unimolecular decomposition of the free MoF(NH2) cation to F + Mo(NH2)⁺ by ωB97M-V//ωB97X-D3(BJ) (remark: not checked against measurements) → dissociation energy at 0 K 4.64 eV
loss of neutral SH from SiCl3(SH)⁻ to form SiCl3⁻ in the gas phase by ωB97M-V//ωB97X-D3(BJ) (remark: not checked against measurements) → dissociation energy at 0 K 1.45 eV
the gas-phase dissociation CH2CHO⁺ (rearranged) → C2H3 + O⁺, parent molecule: vinoxy radical by ωB97M-V//ωB97X-D3(BJ) (remark: not checked against measurements; unsure, as CCSD(T) disagrees) → dissociation energy at 0 K 10.26 eV
fragmentation of gaseous BI⁺ to B⁺ and neutral I by ωB97M-V//ωB97X-D3(BJ) (remark: not checked against measurements) → dissociation energy at 0 K 2.32 eV
the gas-phase dissociation RuF2(OH)⁺ → RuF2⁺ + OH by ωB97M-V//ωB97X-D3(BJ) (remark: not checked against measurements) → dissociation energy at 0 K 2.90 eV
gas-phase dissociation NbO(OMe)⁻ → NbO⁻ + OCH3 by ωB97M-V//ωB97X-D3(BJ) (remark: not checked against measurements; a ground state's spin is unsure) → dissociation energy at 0 K 4.06 eV
bond cleavage in gaseous FeH2(CO)2⁻ yielding FeH(CO)2⁻ and a neutral H atom by ωB97M-V//ωB97X-D3(BJ) (remark: not checked against measurements; unsure, as CCSD(T) disagrees; spin-contaminated) → dissociation energy at 0 K 2.44 eV
gas-phase fragmentation of the PtOCl⁻ anion to O⁻ and neutral PtCl by ωB97M-V//ωB97X-D3(BJ) (remark: not checked against measurements; unsure, as CCSD(T) disagrees) → dissociation energy at 0 K 5.70 eV
gas-phase dissociation ZnCl2(OMe2)⁻ (in loosely held pieces) → ZnCl(OMe2) + Cl⁻ by ωB97M-V//ωB97X-D3(BJ) (remark: not checked against measurements) → dissociation energy at 0 K 1.72 eV
gas-phase dissociation Cu(acac)(PF3)⁻ → Cu(acac)⁻ + PF3, acac: acetylacetonato by ωB97M-V//ωB97X-D3(BJ) (remark: not checked against measurements) → dissociation energy at 0 K 1.29 eV
bond cleavage in gaseous PH2⁻ yielding PH⁻ and a neutral H atom by ωB97M-V//ωB97X-D3(BJ) (remark: not checked against measurements) → dissociation energy at 0 K 3.51 eV
gas-phase dissociation MoMeCl2⁺ → MoCl2 + CH3⁺ by ωB97M-V//ωB97X-D3(BJ) (remark: not checked against measurements) → dissociation energy at 0 K 3.74 eV
gas-phase dissociation Ru(acac)(cod)⁺ → Ru(cod)⁺ + acac, acac: acetylacetonato, cod: 1,5-cyclooctadiene by ωB97M-V//ωB97X-D3(BJ) (remark: not checked against measurements) → dissociation energy at 0 K 3.86 eV
gas-phase dissociation SbH2(NEtMe)⁻ → SbH2⁻ + NEtMe by ωB97M-V//ωB97X-D3(BJ) (remark: not checked against measurements; the ion is at best metastable) → dissociation energy at 0 K 0.41 eV
gas-phase dissociation SnCl2(SMe2)⁺ → SnCl(SMe2) + Cl⁺ by ωB97M-V//ωB97X-D3(BJ) (remark: not checked against measurements) → dissociation energy at 0 K 8.56 eV
gas-phase fragmentation of the WOCl4(C2H4)⁻ anion to O⁻ and neutral WCl4(C2H4) by ωB97M-V//ωB97X-D3(BJ) (remark: not checked against measurements; a ground state's spin is unsure) → dissociation energy at 0 K 7.97 eV
gas-phase dissociation dmap⁻ → (CH3)2NCH2C(O)CH3 + H⁻, parent molecule: 1-dimethylamino-2-propoxyl radical by ωB97M-V//ωB97X-D3(BJ) (remark: not checked against measurements) → dissociation energy at 0 K 1.64 eV
gas-phase dissociation GeF4(OH2)⁺ (in loosely held pieces) → GeF3(OH2)⁺ + F by ωB97M-V//ωB97X-D3(BJ) (remark: not checked against measurements; DFT may falsely share the charge between the ion's pieces) → dissociation energy at 0 K 0.99 eV
gas-phase dissociation BCl2(OPh)⁻ → BCl2⁻ + OPh by ωB97M-V//ωB97X-D3(BJ) (remark: not checked against measurements) → dissociation energy at 0 K 3.58 eV
the gas-phase dissociation Pb(OH)2⁺ → Pb(OH) + OH⁺ by ωB97M-V//ωB97X-D3(BJ) (remark: not checked against measurements) → dissociation energy at 0 K 6.84 eV
gas-phase dissociation AlMe3(SMe2)⁺ → AlMe3 + Me2S⁺ by ωB97M-V//ωB97X-D3(BJ) (remark: not checked against measurements) → dissociation energy at 0 K 1.31 eV
the gas-phase dissociation Zr(OMe)3⁻ → Zr(OMe)2 + OCH3⁻ by ωB97M-V//ωB97X-D3(BJ) (remark: not checked against measurements; a ground state's spin is unsure; spin-contaminated) → dissociation energy at 0 K 3.88 eV
the gas-phase dissociation C7F8⁺ → C7F7 (SMILES F[C](F)c1c(F)c(F)c(F)c(F)c1F) + F⁺, parent molecule: octafluorotoluene by ωB97M-V//ωB97X-D3(BJ) (remark: not checked against measurements) → dissociation energy at 0 K 12.76 eV
the gas-phase dissociation FeF(CO)4⁻ → Fe(CO)4 + F⁻ by ωB97M-V//ωB97X-D3(BJ) (remark: not checked against measurements; the double hybrid and the other functionals disagree; a ground state's spin is unsure) → dissociation energy at 0 K 2.67 eV